Calculated properties

According to r²SCAN, Cu3GaSe3 in Cm has a magnetization M of 0.00 μB per atom. According to r2SCAN+rVV10, 3R-niobium disulfide has a magnetization M of 0.00 μB per atom. At the r²SCAN level, kagome iron monostannide in P6/mmm shows a magnetization M of 1.20 μB per atom. At the r²SCAN level, WMo2N6 in P-62m shows a magnetization M of 0.00 μB per atom. At the r²SCAN level, Pt2TiGe in Pmm2 shows a magnetization M of 0.00 μB per atom. According to r2SCAN+rVV10, Bi2GeSe5 in P-3m1 has a magnetization M of 0.00 μB per atom. At the r²SCAN level, Ba3IrO6 in C2/m shows a magnetization M of 0.00 μB per atom. At the r2SCAN+rVV10 level, Sn3O2 in C2221 shows a magnetization M of 0.00 μB per atom. At the r²SCAN level, Sr3BiO5 in Cc shows a magnetization M of 0.00 μB per atom. At the r2SCAN+rVV10 level, Sc2SbS5 in Imm2 shows a magnetization M of 0.00 μB per atom. At the r²SCAN level, FeSi3 in Pbam shows a magnetization M of 0.00 μB per atom. According to r2SCAN+rVV10, Bi2SbSe5 in P2/m has a magnetization M of 0.00 μB per atom. At the r²SCAN level, LaNiB in P-1 shows a magnetization M of 0.00 μB per atom. According to r2SCAN+rVV10, NiSc2Se5 in P-6m2 has a magnetization M of 0.00 μB per atom. According to r2SCAN+rVV10, NiAu4S3 in C2/m has a magnetization M of 0.00 μB per atom. At the r²SCAN level, Ta2VN5 in Pnma shows a magnetization M of 0.00 μB per atom. At the r2SCAN+rVV10 level, Pb2PoS in P63/mmc shows a magnetization M of 0.00 μB per atom. At the r2SCAN+U level, MnV2F6 in P42/mnm shows a magnetization M of 0.11 μB per atom. At the r2SCAN+rVV10 level, Si4O8(O2) in P1 shows a magnetization M of 0.07 μB per atom. According to r²SCAN, Ca3LaGaSb4 in Cc has a magnetization M of 0.00 μB per atom. According to r²SCAN, LaMg2GaO5 in P-1 has a magnetization M of 0.00 μB per atom. According to r2SCAN+U+rVV10, AlTiSe3 in P212121 (remark: the magnetic order is undecided) has a magnetization M of 0.00 μB per atom. According to r²SCAN, hafnium oxide in C2/m has a magnetization M of 0.00 μB per atom. At the r²SCAN level, LiMgPdSn-type TiFeCoSn shows a magnetization M of 0.00 μB per atom.